Simulation summary

r²SCAN gives CaSc2S4 [Cmcm] an electron density-of-states effective mass of 0.78 m0, an effective DOS N_c (T = 300 K) of 1.7e+19 per cm³, an E_CB2 − E_CB1 of 0.07 eV, a m_h* of 0.82 m0, a hole DOS effective mass of 0.97 m0 and a 300 K effective density of valence-band states N_V of 2.4e+19 per cm³.

r²SCAN gives Sc3O4I [Cmcm] an electron density-of-states effective mass of 2.3 m0, an effective DOS N_c (T = 300 K) of 8.7e+19 per cm³, an E_CB2 − E_CB1 of 0.04 eV, a m_h* of 1.5 m0, a hole DOS effective mass of 4.0 m0 and a 300 K effective density of valence-band states N_V of 2e+20 per cm³.

r2SCAN+U predicts that MnVF4 [P2_1/c] has an electron density-of-states effective mass of 0.57 m0, an effective DOS N_c (T = 300 K) of 1.1e+19 per cm³, an energy distance to the next-lowest conduction band with the same spin orientation of 1.22 eV, a hole DOS effective mass of 33 m0, a 300 K effective density of valence-band states N_V of 4.7e+21 per cm³ and a VB1–VB2 splitting in the spin channel of the VBM of 0.04 eV.

r²SCAN gives Ca3(BO3)P [P63/mmc] an electron density-of-states effective mass of 2.4 m0, an effective DOS N_c (T = 300 K) of 9.3e+19 per cm³, an E_CB2 − E_CB1 of 0.01 eV, a m_h* of 1.7 m0, a hole DOS effective mass of 13 m0 and a 300 K effective density of valence-band states N_V of 1.1e+21 per cm³.

r2SCAN+U gives AlMoO(PO4)2 [P4/ncc] an electron density-of-states effective mass of 10 m0, an effective DOS N_c (T = 300 K) of 8e+20 per cm³, an energy distance to the next-lowest conduction band with the same spin orientation of 0.00 eV, a m_h* of 29 m0, a hole DOS effective mass of 15 m0 and a 300 K effective density of valence-band states N_V of 1.4e+21 per cm³.

r²SCAN gives RbCaH2F [P4/mmm] an electron density-of-states effective mass of 0.52 m0, an effective DOS N_c (T = 300 K) of 9.3e+18 per cm³, an E_CB2 − E_CB1 of 1.86 eV, a m_h* of 1.3 m0, a hole DOS effective mass of 2.2 m0 and a 300 K effective density of valence-band states N_V of 8.2e+19 per cm³.

r2SCAN+U predicts that MnF3 (manganese trifluoride) [P2_1/c] has an electron density-of-states effective mass of 1.6 m0, an effective DOS N_c (T = 300 K) of 5.3e+19 per cm³, an energy distance to the next-lowest conduction band with the same spin orientation of 0.04 eV, an exchange splitting between the conduction band minima of the two spin channels of 2.53 eV, a m_h* of 4.4 m0 and a hole DOS effective mass of 4.1 m0.

r2SCAN+U gives LiCrV2O7 [C2] an electron density-of-states effective mass of 2.2 m0, an effective DOS N_c (T = 300 K) of 8.1e+19 per cm³, an energy distance to the next-lowest conduction band with the same spin orientation of 0.35 eV, an exchange splitting between the conduction band minima of the two spin channels of 0.23 eV, a m_h* of 3.7 m0 and a hole DOS effective mass of 2.3 m0.

r2SCAN+rVV10 predicts that RbKSiSeS2 [C2/m] has an electron density-of-states effective mass of 1.0 m0, an effective DOS N_c (T = 300 K) of 2.6e+19 per cm³, an E_CB2 − E_CB1 of 0.89 eV, a m_h* of 1.9 m0, a hole DOS effective mass of 1.8 m0 and a 300 K effective density of valence-band states N_V of 6e+19 per cm³.

r2SCAN+rVV10 predicts that Fr2MnS2 [Ibam] has an electron density-of-states effective mass of 0.29 m0, an effective DOS N_c (T = 300 K) of 4e+18 per cm³, an energy distance to the next-lowest conduction band with the same spin orientation of 0.34 eV, a m_h* of 7.3 m0, a hole DOS effective mass of 12 m0 and a 300 K effective density of valence-band states N_V of 1e+21 per cm³.

r2SCAN+rVV10 gives KAg2AsSe3S [Cm] an electron density-of-states effective mass of 0.21 m0, an effective DOS N_c (T = 300 K) of 2.3e+18 per cm³, an E_CB2 − E_CB1 of 2.00 eV, a m_h* of 0.63 m0, a hole DOS effective mass of 0.69 m0 and a 300 K effective density of valence-band states N_V of 1.4e+19 per cm³.

r²SCAN gives Ca2ScGaS5 [Cmc21] an electron density-of-states effective mass of 0.78 m0, an effective DOS N_c (T = 300 K) of 1.7e+19 per cm³, an E_CB2 − E_CB1 of 0.35 eV, a m_h* of 1.2 m0, a hole DOS effective mass of 1.2 m0 and a 300 K effective density of valence-band states N_V of 3.2e+19 per cm³.

r²SCAN gives ThO2 (thoria) [Fm-3m] an electron density-of-states effective mass of 13 m0, an effective DOS N_c (T = 300 K) of 1.1e+21 per cm³, an E_CB2 − E_CB1 of 1.13 eV, a m_h* of 1.3 m0, a hole DOS effective mass of 7.0 m0 and a 300 K effective density of valence-band states N_V of 4.6e+20 per cm³.

r2SCAN+rVV10 predicts that Cs2NaAs7 [P2_1/c] has an electron density-of-states effective mass of 1.6 m0, an effective DOS N_c (T = 300 K) of 5.1e+19 per cm³, an E_CB2 − E_CB1 of 0.01 eV, a m_h* of 1.3 m0, a hole DOS effective mass of 1.2 m0 and a 300 K effective density of valence-band states N_V of 3.3e+19 per cm³.

r²SCAN gives TlAg3S2 [Pbcn] an electron density-of-states effective mass of 0.34 m0, an effective DOS N_c (T = 300 K) of 5e+18 per cm³, an E_CB2 − E_CB1 of 0.46 eV, a m_h* of 0.88 m0, a hole DOS effective mass of 1.6 m0 and a 300 K effective density of valence-band states N_V of 5.2e+19 per cm³.

r²SCAN gives Sr2CaAlO4F [Fmmm] an electron density-of-states effective mass of 0.43 m0, an effective DOS N_c (T = 300 K) of 7.2e+18 per cm³, an E_CB2 − E_CB1 of 0.70 eV, a m_h* of 2.1 m0, a hole DOS effective mass of 4.6 m0 and a 300 K effective density of valence-band states N_V of 2.5e+20 per cm³.

r2SCAN+rVV10 gives C20H15NO [P-1] an electron density-of-states effective mass of 6.0 m0, an effective DOS N_c (T = 300 K) of 3.7e+20 per cm³, an E_CB2 − E_CB1 of 0.23 eV, a m_h* of 14 m0, a hole DOS effective mass of 8.8 m0 and a 300 K effective density of valence-band states N_V of 6.5e+20 per cm³.

r2SCAN+rVV10 gives Rb2GdTbS4 [P-3m1] an electron density-of-states effective mass of 1.2 m0, an effective DOS N_c (T = 300 K) of 3.2e+19 per cm³, an energy distance to the next-lowest conduction band with the same spin orientation of 0.02 eV, a m_h* of 1.2 m0, a hole DOS effective mass of 3.6 m0 and a 300 K effective density of valence-band states N_V of 1.7e+20 per cm³.

r²SCAN gives BaCaCuF6 [Imma] an electron density-of-states effective mass of 25 m0, an effective DOS N_c (T = 300 K) of 3.1e+21 per cm³, an energy distance to the next-lowest conduction band with the same spin orientation of 2.90 eV, a hole DOS effective mass of 23 m0, a 300 K effective density of valence-band states N_V of 2.7e+21 per cm³ and a VB1–VB2 splitting in the spin channel of the VBM of 0.76 eV.

r²SCAN gives Gd2US5 [Pnma] an electron density-of-states effective mass of 0.65 m0, an effective DOS N_c (T = 300 K) of 1.3e+19 per cm³, an energy distance to the next-lowest conduction band with the same spin orientation of 0.09 eV, an exchange splitting between the conduction band minima of the two spin channels of 0.38 eV, a m_h* of 2.7 m0 and a hole DOS effective mass of 2.2 m0.

r²SCAN gives La2ScAlS6 [P2_1/c] an electron density-of-states effective mass of 1.9 m0, an effective DOS N_c (T = 300 K) of 6.5e+19 per cm³, an E_CB2 − E_CB1 of 0.00 eV, a m_h* of 0.75 m0, a hole DOS effective mass of 0.83 m0 and a 300 K effective density of valence-band states N_V of 1.9e+19 per cm³.

r²SCAN gives Mg3PN [Pnma] an electron density-of-states effective mass of 0.35 m0, an effective DOS N_c (T = 300 K) of 5.3e+18 per cm³, an E_CB2 − E_CB1 of 0.06 eV, a m_h* of 0.62 m0, a hole DOS effective mass of 0.64 m0 and a 300 K effective density of valence-band states N_V of 1.3e+19 per cm³.

r2SCAN+rVV10 gives GaI2 (gallium(II) iodide) [C2/m] an electron density-of-states effective mass of 0.62 m0, an effective DOS N_c (T = 300 K) of 1.2e+19 per cm³, an E_CB2 − E_CB1 of 1.25 eV, a m_h* of 0.96 m0, a hole DOS effective mass of 2.9 m0 and a 300 K effective density of valence-band states N_V of 1.2e+20 per cm³.

r2SCAN+U gives CrZrO4 [P2/c] an electron density-of-states effective mass of 4.5 m0, an effective DOS N_c (T = 300 K) of 2.4e+20 per cm³, an energy distance to the next-lowest conduction band with the same spin orientation of 0.20 eV, a m_h* of 3.0 m0, a hole DOS effective mass of 4.6 m0 and a 300 K effective density of valence-band states N_V of 2.5e+20 per cm³.